RPBE//rev-vdW-DF2 predicts that the reaction Mo((CH3)3CN)2(N(CH3)2)2* → Mo(CH3C(CH2)(CH3)N)((CH3)3CN)(N(CH3)2)2* + H* on Mo(110) precovered with 11.4 Si per nm² (1.75 nm² of surface per periodic cell) has an E_TS − E(gas-phase reactant) of 2.57 eV and a coverage-induced shift of the transition-state energy from its clean-surface value, both relative to the gas phase of 2.06 eV. RPBE//rev-vdW-DF2 gives the reaction HBr* → Br* + H* on Si-terminated C54-TiSi2(111) precovered with 18.4 Si per nm² (1.36 nm² of surface per periodic cell) (remark: the surface itself rearranges; the layer rearranges into a lower form than its reference; the layer is metastable; a lower path, on which other bonds change too, may exist) an E_TS − E(gas-phase reactant) of 0.01 eV. r²SCAN+rVV10//rev-vdW-DF2 predicts that the reaction Ru(C2H5)Cp(CO)2* → RuCp(CO)2* + C2H5* on Ru(0001) precovered with 10.1 O per nm² (1.59 nm² of surface per periodic cell) (remark: the same calculation in rev-vdW-DF2 missed its lab check on clean surfaces' barriers; any barrier to entering the layer is left out) has an E_TS − E(gas-phase reactant) of -0.59 eV. RPBE//rev-vdW-DF2 gives the dissociation of adsorbed N2H4 into adsorbed NH2NH and H on the Ir(111) surface precovered with 1.9 MeCp ligands per nm² (1.61 nm² of surface per periodic cell) (remark: any barrier to entering the layer is left out) an E_TS − E(gas-phase reactant) of 0.53 eV.